Calculated properties

## MnRh2Ga3 (space group P4/mmm)
DFT-r2SCAN results
colour CIELAB (L*): 75
colour CIELAB (a*): 3
colour CIELAB (b*): 0.00
colour CIELAB (C*): 3